HF-modified a-HfO₂ (15.1 HF per nm² added to the bare surface), recoil ejection of HfF3 from the surface, T = 0 K, supercell area 1.19 nm², one trajectory following a 14.88 eV outward normal recoil of the whole HfF₃ species, with its Hf atom 1.54 Å deeper than the topmost atom and 3 Hf–F bonds to the surface
functional: r²SCAN molecular dynamics
remark: may be off, as the trajectory didn't conserve energy well; a learned potential made the glass
potential energy gained by the system at time 131.8 fs: 5.59 eV
potential energy gained by the system at time 154.3 fs: 5.66 eV
potential energy gained by the system at time 178.3 fs: 6.31 eV
potential energy gained by the system at time 200.8 fs: 6.71 eV